Calculated properties

At the PBE0-D3(BJ) level, the gas-phase reaction Pd(dmp)2 → Pd(dmp) + dmp (dmp: 3-dimethylaminopropyl) (remark: not checked against measurements) shows a bond dissociation enthalpy (BDE) at 298 K of 325.6 kJ mol⁻¹ and an entropy of reaction at 298 K and 1 bar of 253 J/(mol K).

At the HSE06 on r²SCAN geometries level, a Zn atom (neighbours O at 1.87, 1.90 and 1.94 Å; nearest metal Ga at 3.12 Å; 3.5 Å from the defect) at interstitial H (charge +1; as a hydroxyl; nearest metals Zn at 2.5 Å, In at 2.7 Å, Ga at 3.2 Å, Ga at 3.4 Å and Zn at 3.5 Å) in underdense amorphous InGaZnO4 of density 5.24 g/cm³ (remark: such values missed their lab check; a learned potential made the glass) shows a ⁶⁷Zn quadrupole coupling C_Q (eQV_zz/h) of 51.3 MHz and an EFG asymmetry parameter η of 0.19.

According to HSE06 on r²SCAN geometries, interstitial Na in a-SiOₓ with stoichiometry parameter x = 1.5 (charge +1, mean over cells) (remark: not checked against measurements; the glass is a bond-switching model) has an Em for migration 10 Å away from the lowest-energy site of 0.43 eV.

At the a mean-field microkinetic model on rev-vdW-DF2 (worse than guessing on published processes) level, thermal ALD of Mo on Mo(110) from MoO2(acac)2, then NH3, then H2 (doses: 10 Pa for 2 s then 100 Pa for 10 s then 100 Pa for 10 s, with 5 s purges, acac: acetylacetonate) (remark: this model missed its lab check; the model has no sink for the precursor's carbon, so any that stays limits growth; no growth of Mo, with solid MoC favoured; that may be false, as this functional puts deposition too far uphill; not yet steady) shows a net Mo atom uptake per ALD cycle at 100 °C of 0.00 atoms/nm² and a net Mo atom uptake per ALD cycle at 400 °C of 0.023 atoms/nm².

At the optB88-vdW//rev-vdW-DF2 level, CH3 adsorbed on N/Ti-terminated TiN(100) (remark: the same calculation in rev-vdW-DF2 missed its lab check) shows an Ead (negative = bound) of -1.88 eV and a ΔEf [CH4(g)/H2(g) reference] of 0.53 eV.

At the optB88-vdW//rev-vdW-DF2 level, CH3* on Rh(211) (1.07 nm² cell) shows a mean energy of adsorption per adsorbed species at 0.9 nm⁻² (more negative = stronger binding, zero = unbound) of -2.35 eV, a mean energy of adsorption per adsorbed species at 2.8 nm⁻² (more negative = stronger binding, zero = unbound) of -2.34 eV, a mean energy of adsorption per adsorbed species at 5.6 nm⁻² (more negative = stronger binding, zero = unbound) of -2.18 eV, a mean energy of adsorption per adsorbed species at 7.5 nm⁻² (more negative = stronger binding, zero = unbound) of -2.11 eV, a mean energy of adsorption per adsorbed species at 8.4 nm⁻² (more negative = stronger binding, zero = unbound) of -2.01 eV and a mean energy of adsorption per adsorbed species at 9.4 nm⁻² (more negative = stronger binding, zero = unbound) of -1.93 eV.

At the RPBE ΔSCF on r²SCAN+rVV10 geometries level, an O atom (in C4MoO4; bonded to C; O-C 1.17 Å; one of 2 alike) of reacted Mo(CO)6 (split into C4MoO4 (on Ir) and 2 × CO (on Ir)) on clean Ir(111) surface (coverage 0.98 per nm²) (remark: its lab check passed, but had no case like this; other products may be lower) shows a BE(O 1s) relative to the Fermi edge with single-line experimental calibration of 530.86 eV.

According to ωB97M-V//ωB97X-D3(BJ), gaseous HfCl3(C2H4) (name: trichloro(ethylene)hafnium) (remark: not checked against measurements) has an adiabatic ionization energy of 7.09 eV.

At the DFT-PBEsol level, Si_W-V_W pair in pentatungsten trisilicide [I4/mcm, no. 140] (remark: the same calculation in r2SCAN missed its lab check on diffusion in compounds; a lower path may exist) shows an activation energy for migration within the ab plane of 3.84 eV, a Q⊥c (formation plus migration), stoichiometric crystal at 300 °C of 6.38 eV, a migration energy in the basal plane, referenced to the lowest-energy metastable state on the migration path of 3.67 eV, a migration energy Em (∥ c) of 2.95 eV, an activation enthalpy for diffusion parallel to c, ΔHf + ΔHm, at stoichiometry and 300 °C of 5.49 eV and a migration barrier along the c axis relative to the lowest metastable state on the path of 2.77 eV.

At the ωB97M-V//ωB97X-D3(BJ) level, gaseous disilazane shows an IE_v of 9.76 eV and an adiabatic ionization energy of 9.25 eV.

At the RPBE//rev-vdW-DF2 level, CH3CH2CH2CH adsorbed on the Pt(111) surface (remark: the same calculation in rev-vdW-DF2 missed its lab check) shows a ΔEf [CH4(g)/H2(g) reference] of 3.56 eV.

According to DFT-r2SCAN, an O atom (bonded to 3 Ga; 3.33 Å from the defect) at an O vacancy holding one H (charge -1; as H on metal; the missing O was bonded to 1 In and 2 Ga; nearest metals Ga at 1.8 Å, In at 2.0 Å, Ga at 2.7 Å, Ga at 3.0 Å and Ga at 3.5 Å) in amorphous InGaO_x (In/Ga = 3/1) (remark: not checked against measurements; a learned potential made the glass; it may ionize in a larger cell; metals trap two of the electrons, and in HSE06 such forms are almost never as stable as charge +1; without the cell's charged background, about 0.2 eV higher per unit of positive charge; with the core hole its sign may differ) has a ΔEB(O 1s, initial state) with respect to the pristine-film O average of 0.30 eV and an initial-state O 1s core-level binding energy shift relative to the same atom in the defect-free structure of 0.00 eV.

At the B3LYP-D4/C-PCM with no outer waters level, aqueous [Cu(H2PO4)2(H2O)4] (octahedral, doublet, ligand bound by 2 phosphoryl O, protonated at phosphoryl O ×4; ligand, in any protonation state: phosphate) shows a r(O–H) for the most positive H of 0.973 Å, a ZPVE of 463.7 kJ mol⁻¹ and a CN_Cu of 6.

According to ωB97M-V//ωB97X-D3(BJ), the gas-phase ligand exchange Ru(C2H5)Cp(CO)2 + AlH3 → RuHCp(CO)2 + AlH2(C2H5) (remark: not checked against measurements) has a ΔHr(T = 298 K) of -60.3 kJ mol⁻¹, a ΔrG(100 °C, 1 bar) of -73.4 kJ mol⁻¹, a ΔrG(200 °C, 1 bar) of -77.0 kJ mol⁻¹, a ΔrG(300 °C, 1 bar) of -80.5 kJ mol⁻¹ and a ΔrG(400 °C, 1 bar) of -84.1 kJ mol⁻¹.

At the rev-vdW-DF2//r²SCAN+rVV10 level, Ta(NtBu)(NEt2)3 adsorbed on amorphous Al2O3 with 7.2 OH per nm² (coverage 0.45 per nm², reacted: TaC16H41N4 (with H2 from the surface, on O)) (remark: not checked against measurements; one small patch, and a learned potential made the glass; the surface is metastable, as it has a lower form; other products may be lower) shows an adsorption energy with surface reaction, referenced to the gas-phase molecule (exothermic negative) of -1.81 eV.

At the scalar-relativistic ωB97M-V level, the Li + I system (two neutral atoms in free space) (lowest electronic state found, head-on collision, by centre-of-mass energy) (remark: not checked against measurements) shows a r_min at 1000 eV of 0.3395 Å and a r_min at 3000 eV of 0.2061 Å.

According to r²SCAN ΔSCF, the (Sn_Hf + Sn_Hf) complex in m-hafnium oxide (charge 0, atom: Sn with 7 O at 2.04 to 2.41 Å, part of the defect) (remark: such values missed their lab check, which had only other elements) has a Sn 3d XPS chemical shift vs. Sn on the Hf site (q = 0) of -0.07 eV, a Sn 3d BE shift due to initial-state effects, relative to the Sn-on-Hf defect at q = 0 of -0.08 eV and a core-hole screening contribution to the Sn 3d binding-energy shift with respect to substitutional Sn_Hf with charge 0 of 0.01 eV.

At the ωB97M-V//ωB97X-D3(BJ) level, gaseous Mn(CO)2 (name: dicarbonylmanganese) shows a contribution of manganese 3d atomic orbitals to the molecular orbital that loses an electron on vertical ionization of 65 %, a contribution of carbon 2p atomic orbitals to the molecular orbital that loses an electron on vertical ionization of 19 %, a contribution of oxygen 2p atomic orbitals to the molecular orbital that loses an electron on vertical ionization of 15 % and an RMS radius of the orbital vacated by vertical ionization of 1.6 Å.

At the r²SCAN+rVV10 level, a C atom (in C3H9Si; bonded to 3 H and Si; one of 3 alike) of the adsorbed product of the step O-H* + SiMe3(NMe2) → O-SiMe3* + HNMe2 on AlN(10-10) fully covered with Al-OH and N-H groups (one OH per top Al, one H per top N) (coverage 1.08 per nm²) (remark: the surface is metastable, as it has a lower form; the product may have lower forms) shows a r(C-H) of 1.09 Å, a r(C-Si) of 1.87 Å and a height h above the top non-H atom of the adsorbate-free slab of 1.9 Å.

According to RPBE, Nb [Im-3m] (in tension along [110], other stresses relaxed) (remark: past the first instability in r2SCAN) has a true stress at 45% tensile strain of 25.5 GPa.

At the rev-vdW-DF2 level, the band of the rock of NH2 bonded to Si (3 modes per cell) at the reacting site before the step N-H* + SiMe3(NMe2) → N-SiMe3* + HNMe2 on NH2/H-terminated Si(100)-(2×1) (one of each per dimer, all NH2 on the same side of the dimer row) (1.2 nm² cell) (remark: not checked against measurements) shows a surface-normal component of the infrared intensity per cell of 1.5 km/mol.

According to DFT-r2SCAN, Ta3Be2 [P4/mbm, no. 127] (r2SCAN structure) has a ρλ along the a axis at constant λ of 11.7 ×10⁻¹⁶ Ω m², a product of bulk resistivity and electron mean free path for current along c, with constant mean free path of 6.92 ×10⁻¹⁶ Ω m² and a resistivity times electron mean free path (same λ for all states, from the directional mean of the conductivity) of 9.50 ×10⁻¹⁶ Ω m².

According to DFT-r2SCAN, the 30° basal-plane Shockley partial in zinc oxide [P6_3mc, no. 186] (Burgers vector 1/3⟨1-100⟩, line along ⟨11-20⟩, glide plane (0001), core structure: glide set, unreconstructed, dipole array with cores 15 Å apart) (remark: not checked against measurements) has a shortest Zn-O bond length at the O core of 1.87 Å and a max. Zn-O bond length, O core of 2.11 Å.

At the ωB97M-V//ωB97X-D3(BJ) level, the dissociative (e,2e) reaction of gas-phase SnCl4 leading to neutral SnCl3 and the Cl⁺ ion (remark: not checked against measurements) shows a thermodynamic threshold (T = 0 K) of 16.54 eV.

According to DFT-PBEsol, the Ti_C defect in β-silicon carbide (charge +2, Ti relaxed off the site, like an interstitial beside a vacancy) (remark: from a small supercell, whose images affect the defect strongly) has a smallest eigenvalue of the on-site force-constant matrix of Ti of 23.7 eV/Å², a Ti self-force constant in the principal direction of intermediate stiffness of 31.5 eV/Å² and a largest eigenvalue of the on-site force-constant matrix of Ti of 31.5 eV/Å².

According to DD-RSH-CAM, Re on Ge's site in α-GeTe [R3m] has a Re–Te nearest-neighbour bond length for charge -1 of 2.64 Å and a displacement of Re from the lattice site in charge state -1 of 0.15 Å.

At the r²SCAN+rVV10 level, the reaction SiHCl3(g) → SiHCl2* + Cl* (dissociative adsorption; SiHCl2 goes to the Ge atom and Cl to the Si atom) at two bonded surface atoms (bare Si and bare Ge) on otherwise H-passivated Si(110) surface (1.25 nm² cell) (remark: this method missed its lab check on barriers) shows a transition-state energy relative to the adsorbed state of 0.27 eV, an apparent barrier referenced to separated reactants of -0.09 eV, a reverse reaction barrier of 2.02 eV and an overall activation energy, largest rise from any state to a later one of 0.27 eV.

At the DFT-PBEsol level, Sc-substituted wurtzite GaN (8.33% cation-site substitution) ((0001) film at +1% biaxial strain, one quasi-random Ga44Sc4N48 cell, single domain) (remark: not checked against measurements) shows a piezoelectric stress coefficient e33 of 1.12 C m⁻², a piezoelectric stress coefficient e31 of -0.37 C m⁻², a piezoelectric stress coefficient e15 of -0.23 C m⁻² and a substrate-clamped piezoelectric coefficient (e31,f) of -0.72 C m⁻².

According to HISS, N_O in amorphous In-Ga-Zn-O (In:Ga:Zn = 3:1:2) (at an O site originally bonded to Ga at 1.85 Å, Zn at 2.02 Å, Zn at 2.05 Å, In at 2.11 Å, Fermi level at the conduction band minimum, against ½N2 and ½O2) (remark: a learned potential made the glass; not checked against measurements, and a related check on crystals missed; a single hole may be bound too weakly; one site in one model) has an energy required to form the defect in charge state 0 of 5.05 eV.

According to rev-vdW-DF2, the surface reaction CCCCO_ads → CCC_ads + CO_ads over Ru(10-11) (remark: not checked against measurements) has a ΔE_rxn (species adsorbed separately) of -0.85 eV.

According to DFT-r2SCAN, an O atom (neighbours Zn at 1.86 Å (which has 3 O), Zn at 1.90 Å (4 O), Zn at 1.94 Å (4 O); 3.28 Å from the defect) at an O vacancy (charge 0; the missing O was bonded to 1 In and 3 Zn; nearest metals In at 1.3 Å, Zn at 1.7 Å, Zn at 2.4 Å, Zn at 2.6 Å and Zn at 3.5 Å) in amorphous InZnO_x (In/Zn = 1/2) (remark: such values missed their lab check; a learned potential made the glass) has a ¹⁷O NMR quadrupolar coupling parameter C_Q of 5.26 MHz and an EFG asymmetry parameter η of 0.60.

At the DFT-HSE06 level, an In dangling bond (backed by two As and one O) with added H near the interface of HfO2 on In-terminated InAs(001) (0.2 Å into the InAs from interface 1, the upper cation-terminated (001) face of InAs against HfO2) (remark: one site in one model; a lower structure may be missing; not checked against measurements) shows a binding energy (positive if bound) relative to interstitial H 7.1 Å into the InAs (Fermi level at the VBM of InAs) of -0.27 eV, a binding energy (positive if bound) relative to interstitial H 7.1 Å into the InAs (Fermi level at mid-gap of InAs) of -0.02 eV and a binding energy (positive if bound) relative to interstitial H 7.1 Å into the InAs (Fermi level at the CBM of InAs) of 0.22 eV.